* rhombohedral barium metatitanate (space group R3m, No. 160), ε_biax = +1.6% in the (11-20) plane: DFT (r2SCAN) (remark: doubtful: two programs disagree under PBEsol) static permittivity 30.2 [observed: unstrained BaTiO3 (trigonal perovskite, R3m): static permittivity 500 (173 to 203 K, approximate, below 100 MHz)]
* Ta2CrFe (space group Fm-3m, No. 225): hybrid DFT (HSE06) calculated band gap 0.00 eV